First-principles data

PET-OMat-S (machine-learned potential) run on tetragonal Rh4IrPtAl6 [P4/mmm] (remark: without LO-TO splitting) finished: highest phonon wavenumber at q = 0 (without LO–TO splitting) = 406 cm⁻¹
PBEsol run on monoclinic InHfZr4N4 [Cm] finished: DOS within ~0.2 eV of E_F = 0.550 states/eV per atom
HSE06 run on monoclinic Si6Sn5 [C2/c] (remark: doubtful: it includes the strain energy of another functional's geometry) finished: E_form = 0.45 eV/atom
HSE06+D3(BJ) run on tetragonal Nb5Te2 [I4/mmm] finished: average volume per atom = 19.3 Å^3/atom
r²SCAN run on rhombohedral BeZn3S2Se2 [R3m] finished: average volume per atom = 19.7 Å^3/atom
r²SCAN run on HfPd2NiGe2 [P-4m2], on the lattice of TiPd2NiGe2 finished: DOS within ~0.2 eV of E_F = 0.606 states/eV per atom
HSE06+D3 run on monoclinic C4H8CuN2O4 [P21/c], under an applied pressure of 4 GPa finished: net spin moment = 0.05 μB per atom
GAM run on monoclinic In5AlP6 [C2/m] (remark: doubtful: this method may have relaxed the cell to another structure than the given one) finished: DOS within ~0.4 eV of E_F = 0.296 states/eV per atom